First-principles data

r²SCAN predicts that mercury zirconium nitride (HgZr4N3) in #194 has a theoretical density of 8.63 g/cm³, a decomposition energy (negative if stable) of 13 meV per atom, a cohesive energy per atom of 6.23 eV atom⁻¹ and a density of states at the Fermi level of 0.39 per eV per atom.